pristine tungsten (110) substrate, Mg atom (bonded to 2 C, and to 4 W of the surface) of intact adsorbed MgCp2, θ = 0.88 nm⁻²; r2SCAN on r2SCAN+rVV10 geometries (remark: partly dissociated, with a bond stretched by over 18%); net Bader charge of the magnesium atom in the ground state: 1.54 e; Mg Bader charge (core-hole state, incl. hole charge): 1.29 e; extra electrons in the adsorbate's Bader volumes with the core hole relative to the ground state (overestimate of charge transfer): 1.24
tungsten carbide (W2C) (#162), Mg diffusion by exchange with a vacancy, substitutional on the W site, paired with V_W; r²SCAN; net Bader charge of the Mg atom in the transition state: 1.66 e; local magnetic moment on Mg in the transition state: 0 Bohr magnetons; saddle-point relaxation volume: -5.9 Å³; d_min(Mg-C) at the TS: 2.16 Å
cubic Sc2O3, Mg–H defect pair (Mg_Sc–H_i), charge 0, on the Sc site with 6 O at 2.08 to 2.16 Å, atom: Mg with 1 H at 2.02 Å and 6 O at 2.05 to 2.19 Å, part of the defect; r²SCAN; net Bader charge on Mg in the ground state: 1.69 e